We ran r²SCAN+rVV10 with HSE06 band edges on Fd$\bar{3}$m C (100) with an I$\bar{4}$ Zr$_{3}$Te (100) overlayer (remark: this method failed a lab check: a barrier's change between two metals on one substrate) and found that its n-type barrier height is 3.99 eV and its p-type barrier height is 1.32 eV. When a P6/mmm SrAg$_{5}$ (0001)/Fm$\bar{3}$m Ca (111) junction is calculated with r²SCAN+rVV10, the work of separation W$_{sep}$ is 1.67 J/m2, the smallest cross-interface atomic separation is 2.86 angstrom and the ΔΦ (SrAg$_{5}$ relative to Ca) is 1.04 eV. When the junction between β-Ga$_{2}$O$_{3}$ and β-Al$_{1.5}$In$_{0.5}$O$_{3}$ on β-Ga$_{2}$O$_{3}$(001) is calculated with a dielectric-dependent hybrid with spin–orbit coupling (remark: this method failed a lab check: barrier for holes), the valence band offset ΔE$_{v}$ (positive if lower in β-Al$_{1.5}$In$_{0.5}$O$_{3}$) is 0.254 eV. When tantalum carbide (Ta$_{3}$C$_{2}$) (#70) is calculated with r2SCAN, the magnetization M is 0.00 μ_B/atom.